Simulation summary

DFT (PBEsol) run on TiCuAl in Amm2, neutral V_Ti (next to 5 Al, 7 Cu and 4 Ti), 36-atom cell, from the pure elements finished: formation energy E_f = 2.48 eV
hybrid DFT (HSE06) run on MoIr5(100) in C2/m, 12.2 Å film finished: DOS near E_F (about ±0.2 eV) = 0.711 states/eV per atom
DFT (r2SCAN) run on MnCo4Pd in P2/m finished: DOS near E_F (about ±0.2 eV) = 0.625 states/eV per atom, spin polarization near the Fermi level = -55.54 %, G_Hill = 77.79 GPa, aggregate Young's modulus Y (VRH) = 203.5 GPa, maximum local spin moment = 3.786 μB, ν_H = 0.308
PET-MAD-S 1.6+D3(BJ) (machine-learned potential) run on Bi2PoSe2 in R3m finished: bulk modulus = 35 GPa
MACE-MPA-0 (machine-learned potential) run on Li5NBr2 in Immm finished: average volume per atom = 17.3 Å³ per atom
PBE0 run on ZnCd3Si4As8 in C2 (remark: doubtful: it includes the strain energy of another functional's geometry) finished: ΔE_mix vs. I-42d ZnSiAs2 and I-42d CdSiAs2 = 8.388 meV per atom
hybrid DFT (HSE06) run on Hf2Ni2Ga, (101)-oriented film, about 12 Å thick (on the ordered crystal's own axes), with Co for the outermost Ni finished: calculated E_g = 0.00 eV
hybrid DFT (HSE06) run on SnGe2SiSe8 in P2, Cl substituting for Se (next to 1 Si and 1 Sn), 1 in 16 finished: lattice parameter along the a axis = 5.973 Å, b-axis length = 9.823 Å, unit-cell parameter c = 6.168 Å, average bond length at the dopant site (2 nearest neighbors) = 2.617 Å, volume change per atom = 2.681 %
RPA@r2SCAN run on Fe4Si7Ge in Imm2 finished: formation energy per atom = 0.00 eV atom⁻¹
hybrid DFT (HSE06) run on Cu2Al5 in R-3m, Ga_Al (next to 12 Al), 1 in 35 finished: DOS near E_F (about ±0.4 eV) = 0.291 states/eV per atom
r2SCAN+rVV10 run on LiLa2FeO6 in R-3, Sc_Fe, 1 in 4 (remark: not the ground state) finished: total magnetic moment per cell = 7 μB, maximum local spin moment = 2.474 μB
mBEEF run on trirutile NiTa2O6, Pb_Ni, 1 in 4 finished: total magnetic moment per cell = 6 μB, maximum local spin moment = 1.688 μB